According to vdW-DF3-opt1, rhombohedral Ti₃SnS₈ (space group No. 166) (remark: doubtful: it includes the strain energy of another functional's geometry) has a formation energy per atom of -1.19 eV atom⁻¹.
At the mBEEF level, CrRu5Si4 (space group P4/mmm) (remark: not the ground state; doubtful: it includes the strain energy of another functional's geometry) shows a formation energy per atom of -0.57 eV atom⁻¹.
At the DFT-PBEsol level, Tl3Na6SbAs2O12 (space group I222) shows a formation energy per atom of -1.47 eV atom⁻¹.
According to DFT (LDA), Ag2CdSTe (space group P3m1) (remark: doubtful: it includes the strain energy of another functional's geometry) has a formation energy per atom of -0.12 eV atom⁻¹.